| crystal | system | theory | remark | result |
|---|---|---|---|---|
| Si diffusion along the coincidence interface of Rh(111) with bcc Ta(110) | surface cell ratio 6:5, misorientation 19.5°, Ta strain ε1 = -0.4%, ε2 = -2.4% | PBEsol | the same calculation in r2SCAN missed its lab check; an idealized interface | substitutional Si energy relative to the most stable Si site there 0.00 eV |
| Si diffusion along the Σ11 (332)[1-10] symmetric tilt grain boundary in bcc W | - | r2SCAN | this method missed its lab check | substitutional Si energy relative to the most stable Si site there 0.00 eV; energy of the Si–vacancy complex on W sites above the most stable Si configuration there 1.36 eV; excess energy of interstitial or interstitialcy Si over the most favorable Si state there 0.60 eV |
| Si diffusion along the Al Σ5(001) twist GB (fcc) | - | PBEsol | the same calculation in r2SCAN missed its lab check | substitutional Si energy relative to the most stable Si site there 0.00 eV; energy of the Si–vacancy complex on Al sites above the most stable Si configuration there 0.55 eV; excess energy of interstitial or interstitialcy Si over the most favorable Si state there 0.68 eV |